DFT-PBE run on monoclinic ordered LuGa₀.₅Al₀.₅O₃ (Cm) finished: ρ = 7.497 g/cm3, mean NN distance = 1.937 Å, a = 12.28 Å, lattice constant b = 3.278 Å, unit cell dimension c = 5.991 Å, lattice parameter β (conventional cell) = 94.23 degrees
rVV10 run on monoclinic Zn₅Ge₃O₈ (Cm) finished: ρ = 4.766 g/cm3, mean NN distance = 1.950 Å, a = 5.664 Å, lattice constant b = 5.592 Å, unit cell dimension c = 14.87 Å, lattice parameter β (conventional cell) = 95.51 degrees
DFT-PBEsol run on Heusler TiCo2Sn (Fm-3m), +1% uniaxial strain along [110] finished: ρ = 8.694 g/cm3, mean NN distance = 2.592 Å, min. Sn–1NN distance = 2.597 Å, longest Sn bond length in the first coordination shell = 2.610 Å, average lateral strain = -0.286 %; vs experiment: unstrained TiCo2Sn (AlCu2Mn type, Fm-3m): density = 8.49 g/cm³ (X-ray density)
DFT-PBEsol run on HfSSe (Cm) finished: ρ = 6.869 g/cm3, mean NN distance = 2.568 Å, a = 12.62 Å, lattice constant b = 7.343 Å, unit cell dimension c = 7.336 Å, lattice parameter β (conventional cell) = 124.6 degrees
DFT-PBE run on cubic ZnMn₂Se₄ (Fd-3m), (001)-plane biaxial strain: +2.4% finished: ρ = 5.279 g/cm3, mean NN distance = 2.512 Å, min. Se–1NN distance = 2.499 Å, longest Se bond length in the first coordination shell = 2.612 Å, lattice strain perpendicular to the (001) planes = -3.406 %
DFT-PBEsol run on orthorhombic Zr₂GeO₆ (Immm) finished: ρ = 6.278 g/cm3, mean NN distance = 2.115 Å, a = 3.521 Å, lattice constant b = 4.993 Å, unit cell dimension c = 10.56 Å, mean distance between the germanium site and the 8 closest atoms = 2.104 Å
DFT-PBE run on YSc2GaN4 (R-3m), R-3m order with 40% unlike pairs finished: ρ = 5.323 g/cm3, mean NN distance = 2.264 Å
PBE+D3(BJ) run on In2SeS (R3m) finished: ρ = 5.101 g/cm3, mean NN distance = 2.598 Å, a = 3.959 Å, unit cell dimension c = 49.02 Å, mean distance between the indium site and the 4 closest atoms = 2.647 Å